Calculated properties

When Sb12P2Se14Te7 (No. 1) (intermediate pair) is calculated with r2SCAN+D3(BJ), the shortest P···P pair distance d_min is 5.103 Å.

We ran r2SCAN meta-GGA on Si27PC4 (No. 1) (intermediate pair) and found that its shortest P···P pair distance d_min is 3.445 Å.